{"formula": "RbLiIrCl₆", "sg": "P312", "xc": "r2SCAN", "total magnetic moment per atom [μ_B/atom]": 0.1}
{"formula": "LiGe₂As₃", "sg": "Imm2", "xc": "PET-OMat-S (machine-learned potential)", "Voigt–Reuss–Hill shear modulus [GPa]": 22.00, "Young's modulus (Voigt–Reuss–Hill average) [GPa]": 56.14, "VRH Poisson's ratio": 0.276, "longitudinal acoustic velocity (polycrystalline average) [km s⁻¹]": 4.035, "speed of sound (shear waves, polycrystal) [km s⁻¹]": 2.244, "θ_D from the mean sound velocity [K]": 258.4}
{"formula": "C16H10ZnN4O2", "sg": "P-1", "xc": "rVV10", "cell volume per atom [Å^3/atom]": 10}
{"formula": "Ta₂W₂Ir", "sg": "I4/mmm", "xc": "HSE06", "cell volume per atom [Å^3/atom]": 16}
{"formula": "HfGe2SiO8", "sg": "Pmmn", "xc": "AM05", "effective mass of electrons [m₀]": 0.32}
{"formula": "Sn₄Se₅", "sg": "I4/m", "case": "+1.5% shear deformation between [100] and [001]", "xc": "r2SCAN", "⟨d_NN⟩ [angstrom]": 2.807, "shortest Sn nearest-neighbour distance [angstrom]": 2.802, "longest center-to-vertex distance in the Sn coordination polyhedron [angstrom]": 3.001}
{"formula": "Ni₃Pt₄Cu", "sg": "P4/mmm", "case": "at 2.5 gigapascals", "xc": "r2SCAN", "total magnetic moment per atom [μ_B/atom]": 0.5}
{"formula": "V₃IrN", "sg": "Pm3̄m", "case": "constrained to the Fe₃IrN lattice", "xc": "HSE06", "calculated energy gap [eV]": 0.0}
{"formula": "V5Tl", "sg": "Cmmm", "xc": "N12", "density of electronic states g(E) within roughly 0.2 eV on either side of the Fermi level [states/eV per atom]": 0.827}
{"formula": "Ba₄Ca₂SnGeTe₈", "sg": "C2/m", "case": "+1.5% shear deformation between [001] and [010]", "xc": "r2SCAN", "energy difference ΔE with respect to the unstrained lattice [meV per atom]": 1.001, "shear stress component [GPa]": 0.570}
{"formula": "Fe₆GaGe", "sg": "P6̄m2", "xc": "optB88-vdW", "density of electronic states g(E) within roughly 0.2 eV on either side of the Fermi level [states/eV per atom]": 0.584, "spin polarization near E_F [%]": -26.09, "highest spin moment of any atom [μB]": 2.256}
{"formula": "Ga₅Al₃N₆As₂", "sg": "Cm", "xc": "HSE06", "calculated energy gap [eV]": 0.0}